First-principles data

Within DFT-r2SCAN, TaNbPd6 in P-6m2 is found to have a transverse elastic wave velocity in the polycrystal of 2.679 km s⁻¹ and a Debye temperature from elastic constants of 360.1 K.
Ge substituting for Sn (site 3 of 3) in Ca2AgZn3Sn4 in C222 (1 in 12) was studied in DFT-r2SCAN, where its density of states within about 0.4 eV of the Fermi energy equals 0.233 states/eV per atom.
The (11-20) surface of In5NAs3Sb in R3m (6.3 Å film) was studied in DFT-PBEsol, where its computed lowest direct bandgap equals 0.572 eV.
Within WC, neutral antisite Zn on the Co sublattice in spinel ZnCo2O4 (28-atom cell) is found to have a net magnetic moment of the simulation cell (spin only) of 1 μ_B and a maximum atom-resolved spin moment of 0.227 μ_B.
The (100) surface of RhPt2Zn in I4/mmm (3.8 Å film) was studied in DFT-r2SCAN, where its surface formation energy equals 2.0 J m⁻².
A neutral W vacancy in WFeIr2 in P4/mmm (32-atom cell) was studied in PBEsol+DMFT, where its largest long-lived d-shell local moment in the paramagnetic state equals 1.011 μ_B and its highest instantaneous on-site magnetic moment of the d electrons equals 2.024 μ_B.
The (11-20) facet of TaAs in P6_3/mmc (10.0 Å film) was studied in r2SCAN+D3(BJ)-ATM, where its work function φ equals 4.4 eV.
A neutral vacancy on the O sublattice (3-fold site) in Hg2WO4 in C2/c (28-atom cell) was studied in DFT-PBEsol (remark: doubtful: the result may have an error that comes from the set-up or the analysis), where its mean radial shift ⟨Δr⟩ of the defect's first neighbours (negative if inward) equals 0.132 Å.
A Rh atom occupying an Ir lattice site in Ir2CoGa4 in R-3m (1 in 8) was studied in DFT-HSE06 (remark: doubtful: it includes the strain energy of another functional's geometry), where its energy of substitution equals -0.4 eV.
The (10-11) facet of ilmenite-type CaSnO3 (9.1 Å film) was studied in DFT (LDA) (remark: doubtful: it includes the strain energy of another functional's geometry), where its surface formation energy equals 1.6 J m⁻².
Within AM05, a Rb atom occupying a Cs lattice site in Cs2KNiF6 in Fm-3m (1 in 8) (remark: doubtful: it includes the strain energy of another functional's geometry) is found to have an energy of substitution of 0.2 eV.
FeZn2 in I41/amd was studied in DFT-PBEsol, where its elastic constant C13 equals 124.8 GPa, its elastic constant C33 equals 160.2 GPa, its elastic constant C44 equals 92.10 GPa, its maximum atom-resolved spin moment equals 2.254 μ_B, its ν (Hill average) equals 0.334 and its longitudinal acoustic velocity (polycrystalline average) equals 4.907 km s⁻¹.
The (010) facet of TiV4Cr in C2/m (8.3 Å film) was studied in r2SCAN+rVV10, where its density of states within about 0.2 eV of the Fermi energy equals 1.238 states/eV per atom.
ScTiIrNi in F-43m was studied in optB86b-vdW, where its density of states within about 0.4 eV of the Fermi energy equals 0.905 states/eV per atom.
Within DFT-PBEsol, the (111) facet of CdO in Pm-3n (5.4 Å film) is found to have a VBM depth below vacuum of 5.9 eV.
Cd substituting for In (site 2 of 2) in In3GaAs2Sb2 in Amm2 (1 in 12) was studied in DFT-HSE06, where its computed energy separation between the highest filled and lowest empty states equals 0.000 eV.
A (100)-oriented film of TiIrAl2 (about 8 Å thick) was studied in DFT-HSE06, where its computed band gap equals 0.0 eV.
Within DFT-r2SCAN, KNaCdPbS4 in C2 is found to have a median optical excitation energy of 5.504 eV.
A Cd atom occupying an Ag lattice site (site 4 of 6) in AuAg3In2 in P3m1 (1 in 24) was studied in DFT-HSE06, where its density of states within about 0.4 eV of the Fermi energy equals 0.291 states/eV per atom.
Zr2IrP in P21/m was studied in DFT-r2SCAN, where its density of states within about 0.2 eV of the Fermi energy equals 0.635 states/eV per atom.
Within N12, the (100) facet of Tl2HgGeTe4 in I-42m (12.5 Å film) is found to have a conduction band minimum below the vacuum level of 4.2 eV.
Within DFT-HSE06, a Si atom occupying an O lattice site (5-fold site) in gamma-Ba4Ta2O9 in P6_3/m (1 in 18) is found to have an average bond length at the dopant site (2 nearest neighbors) of 2.260 Å and a ΔV/V (per-atom volumes) of 1.189 %.
Within LAK, MgSc2Sn2 in P4/mbm is found to have a reflectivity at 589 nm of 53.51 %, a n at 589 nm of 2.774, a k (589 nm) of 3.102, a n at 193 nm of 1.000 and a k (193 nm) of 2.421.
VCoAs in Pnma was studied in DFT-PBEsol, where its a-axis length equals 5.910 Å, its b-axis lattice constant equals 3.666 Å and its lattice constant c equals 6.837 Å.
Within DFT-HSE06, the (10-10) facet of ScGaN2 in R-3m (5.4 Å film) is found to have a computed lowest direct bandgap of 1.820 eV.
Within DFT-PBEsol, the (100) facet of Co2PdNi in I-4m2 (3.6 Å film) is found to have a density of states within about 0.2 eV of the Fermi energy of 1.362 states/eV per atom and a maximum atom-resolved spin moment of 1.938 μ_B.
The (11-20) surface of AuCoO2 in R-3m (12.9 Å film) was studied in HISS, where its conduction band minimum below the vacuum level equals 3.9 eV.
The (110) facet of Ti2NbCN2 in I4mm (6.4 Å film) was studied in r2SCAN+SOC, where its work function φ equals 3.0 eV.
In6TeS3Se2 in Cm was studied in PET-OMAD-S+D3(BJ) (machine-learned potential), where its heat of formation equals -0.5 eV/atom.
The (100) facet of Ag2ZnSiO4 in I-4 (9.9 Å film) was studied in DFT-r2SCAN, where its computed band gap equals 1.2 eV.
A neutral vacancy on the Ga sublattice (site 3 of 5) in Ga5As2Sb3 in Cm (30-atom cell, from the pure elements) was studied in PBEsol+D3 (remark: doubtful: it includes the strain energy of another functional's geometry), where its formation energy E_f equals 2.5 eV.
Within PBEsol+D3(BJ), Bi substituting for S in SrLa2S2F4 in I4/mmm (1 in 8) (remark: doubtful) is found to have a computed max. energy gap near EF of 0.759 eV.